crystal; method; remark; result; experiment
LaScO₃(010)–Ca(111) interface; r²SCAN+rVV10; -; spacing 0.95 Å; -
Fddd TiGe2(111) on P63mc ZnS(10-10) [4H polytype]; r²SCAN+rVV10 with HSE06 band edges; this method failed a lab check: a barrier's change between two metals on one substrate; "electron barrier 1.91 eV; hole barrier 1.53 eV"; -
YPb₂–AlN(0001̄) interface; r²SCAN with HSE06 band edges; this method failed its lab check; "electron barrier 2.52 eV; hole barrier 3.09 eV"; -
1L MoS₂ covered by amorphous Hf₀.₇Ta₀.₃O₂.₁₅; r²SCAN with hybrid band edges; "a learned potential made the glass; this method failed its lab check"; "electron barrier 1.835 eV; hole barrier 1.841 eV"; -
AuCu3 on CdTe(001); DFT (r2SCAN); -; interface energy 0.87 J/m²; -
Pm-3m SmRh(110) on I41/amd HfSiO4(110); r²SCAN+rVV10; this method failed a lab check: work of separation; work of separation 1.66 J/m²; -
cubic BaS(100) on a triclinic HfZrO₄(001) [baddeleyite (001)] substrate; r²SCAN+rVV10; -; "work of separation 0.80 J/m²; shortest distance across 2.49 Å; interface dipole -1.50 eV"; -
anatase-structured TiO₂(101)–Co(0001) interface; r²SCAN+rVV10; this method failed a lab check: a work of adhesion's change between two substrates; "work of separation 1.11 J/m²; work of adhesion (at most twice the metal's surface energy) 1.11 J/m²; contact angle 124 degrees"; -
In₀.₂₅Ga₀.₇₅As₀.₀₆₂₅Sb₀.₉₃₇₅/Al₀.₃₇₅Ga₀.₆₂₅As₀.₁₈₇₅Sb₀.₈₁₂₅ heterostructure on a (001) Al₀.₁₈₇₅Ga₀.₈₁₂₅Sb substrate; HSE06+SOC; -; "electron barrier from the first layer into the second 0.310 eV; hole barrier from the first layer into the second 0.256 eV; calculated first layer's gap 0.340 eV; calculated second layer's gap 0.906 eV"; -
orthorhombic MgGeN₂(100) on a tetragonal CuAlS₂(103) substrate; r²SCAN+rVV10; -; "work of separation 1.62 J/m²; shortest distance across 1.76 Å; interface dipole -1.81 eV"; -
NiGe on BAs(001); DFT (r2SCAN); -; interface energy 1.04 J/m²; -
P63/mmc MgMoN2(10-12) on Amm2 BaTiO3(100); r²SCAN+rVV10; -; "work of separation 1.70 J/m²; shortest distance across 1.92 Å; interface dipole 0.27 eV"; -
monolayer MoTe2 on NiSi2(111); r²SCAN+rVV10; -; "unrelaxed work of separation 0.457 J/m²; spacing 3.045 Å; work function of the contact 4.491 eV; change of vacuum level on adding the sheet -0.210 eV"; -
diamond-structured C(111)–Pd(111) interface; r²SCAN+rVV10; this method failed its lab check; "work of separation 2.16 J/m²; work of adhesion (at most twice the metal's surface energy) 2.16 J/m²; contact angle 82 degrees"; Pd on C (graphite): work of adhesion 2.5 J/m² (1833 K, liquid metal, contact angle)
C2/c Y2MoO6(010) on F-43m GaN(110); r²SCAN+rVV10; -; "work of separation 1.77 J/m²; shortest distance across 1.86 Å; interface dipole -0.65 eV"; -
Rh–Si(100) interface; DFT (r2SCAN); -; interface energy -3.94 J/m²; -